Calculated properties

* monoclinic Ga3InN2As2 in No. 8: PBEsol E_f 0.06 eV/atom
* tetragonal IrCrTiHf in No. 139: MACE-MPA-0 (machine-learned potential) average volume per atom 15.7 Å^3/atom